Computed values

A Zn-for-Ga substitution (ZnGa) (next to 2 N) in Ga4NAs3 in Amm2 (1/16 substitution) was studied in optPBE-vdW (remark: doubtful: it includes the strain energy of another functional's geometry), where its substitution energy equals 0.01 eV.
Sb substituting for S (site 2 of 2) in Sc2S3 in Fddd (1 in 24) was studied in r²SCAN, where its substitution energy equals 3.84 eV.
A Re-for-W substitution (ReW) (site 2 of 2) in Mo4W3Ta in Pmmm (1/12 substitution) was studied in HSE, where its substitution energy equals -0.07 eV.
A P-for-S substitution (PS) in In2S2Se in I41md (1/16 substitution) was studied in r²SCAN, where its substitution energy equals 2.22 eV.
Within SevenNet-l3i5 (machine-learned potential), an Al-for-Mg substitution (AlMg) (site 2 of 4) in Ag4Mg7Ca3 in C2/m (1/21 substitution) is found to have a substitution energy of -0.01 eV.
Within LDA, a N-for-O substitution (NO) (site 1 of 3) in Y3O4Cl in Cmcm (1/16 substitution) (remark: doubtful: it includes the strain energy of another functional's geometry) is found to have a substitution energy of 5.84 eV.
Within HSE, an Au-for-Ag substitution (AuAg) in AgNi4Zr in F-43m (1/4 substitution) is found to have a substitution energy of -0.70 eV.
Within r2SCAN+rVV10, Li substituting for Zn in Sc2Rh4ZnSn in R-3m (1 in 4) is found to have a substitution energy of 0.86 eV.
Within r2SCAN+D3(BJ), an Au-for-Ag substitution (AuAg) in InAg2Mg in Fm-3m (1/16 substitution) (remark: doubtful: it includes the strain energy of another functional's geometry) is found to have a substitution energy of -0.56 eV.
Within GGA-PBEsol, a Ni-for-Zn substitution (NiZn) in Zn2AuPd8 in Immm (1/6 substitution) is found to have a substitution energy of 1.65 eV.
Within rVV10, a Cl-for-Te substitution (Cl(Te)) (site 3 of 4) in VMo3S4Te4 in Pm (1/8 substitution) is found to have a substitution energy of -0.55 eV.
An Ag-for-Cu substitution (AgCu) (site 2 of 2) in AlCu3 in Pmmn (1/24 substitution) was studied in HSE, where its substitution energy equals 0.48 eV.
Cd substituting for Cu (next to 8 Al and 4 Pt) in Pt3Cu2Al3 in P4mm (1 in 8) was studied in r²SCAN, where its substitution energy equals 0.82 eV.
A Sc-for-Bi substitution (ScBi) (6-fold site) in BiO2 in P-1 (1/12 substitution) was studied in GGA-PBEsol, where its substitution energy equals -3.77 eV.
A Cd-for-Ge substitution (CdGe) (site 2 of 3) in wollastonite-type CaGeO3 (1/6 substitution) was studied in r2SCAN+rVV10 (remark: doubtful: it includes the strain energy of another functional's geometry), where its substitution energy equals 6.63 eV.
Within rev-vdW-DF2, an As-for-Sb substitution (AsSb) (next to 3 Al and 1 Ga) in ordered Ga0.25Al0.75Sb in Pmm2 (1/16 substitution) (remark: doubtful: it includes the strain energy of another functional's geometry) is found to have a substitution energy of -0.43 eV.
Within GGA-PBEsol, a Pb-for-Y substitution (PbY) (site 2 of 2) in YGd3O6 in R-3 (1/4 substitution) is found to have a substitution energy of 7.28 eV.
Within PBEsol+D3(BJ), a Ca-for-K substitution (CaK) in Bi2CuKS4 in P21 (1/4 substitution) (remark: doubtful: it includes the strain energy of another functional's geometry) is found to have a substitution energy of -1.07 eV.
Ir substituting for In in InTe in Fm-3m (1 in 16) was studied in r²SCAN (remark: doubtful), where its substitution energy equals 0.85 eV.
Hf substituting for La in LaAl3O6 in C2/c (1 in 4) was studied in r2SCAN+D3(BJ), where its substitution energy equals 3.39 eV.
A S-for-Te substitution (STe) in CuSbTe in P213 (1/8 substitution) was studied in r²SCAN, where its substitution energy equals -0.17 eV.
Within GGA-PBEsol, Y on a lattice site (YAu) in bcc Au (1/32 substitution) (remark: doubtful) is found to have a substitution energy of -2.60 eV.
Within r2SCAN+D3(BJ), a Sr-for-La substitution (SrLa) (next to 3 As, 2 Bi and 1 Sb) in La4As2SbBi in P2/m (1/16 substitution) is found to have a substitution energy of 1.12 eV.
A Bi-for-Se substitution (BiSe) (site 2 of 3) in Ga8Te4Se3S in P1 (1/6 substitution) was studied in HSE06+D3(BJ) (remark: doubtful: it includes the strain energy of another functional's geometry), where its substitution energy equals 2.26 eV.
An Al-for-Ga substitution (AlGa) in H3GaNF3 in C2 (1/6 substitution) was studied in r2SCAN+D4, where its substitution energy equals -3.53 eV.
A B-for-Ga substitution (BGa) (next to 1 P and 3 Sb) in Al2Ga4P3Sb3 in Pm (1/8 substitution) was studied in GGA-PBEsol, where its substitution energy equals 1.01 eV.
Within r²SCAN, Sn substituting for Tl in Y3Tl in R-3m (under +0.75% of biaxial strain in the (111) plane, 1 in 9) is found to have a substitution energy of -0.87 eV.
Br substituting for Te (3-fold site) in Sn2Te3 in R-3m (1 in 21) was studied in r2SCAN+rVV10, where its substitution energy equals -0.86 eV.
A W-for-Sb substitution (WSb) in SnSb2Te4 in R-3m (1/8 substitution) was studied in r²SCAN (remark: doubtful: it includes the strain energy of another functional's geometry), where its substitution energy equals 1.55 eV.
Within r2SCAN-L, Pb substituting for Al (site 1 of 3) in Sr2MgAu3Al4 in C222 (1 in 12) (remark: doubtful: it includes the strain energy of another functional's geometry) is found to have a substitution energy of 0.84 eV.
Within MACE-MPA-0 (machine-learned potential), an As-for-Si substitution (AsSi) in Zn2Rh4HfSi in P4/mmm (1/4 substitution) is found to have a substitution energy of 1.29 eV.
Within PBEsol+SOC, a Cd-for-Cu substitution (CdCu) in β-CuPd (1/16 substitution) is found to have a substitution energy of -0.58 eV.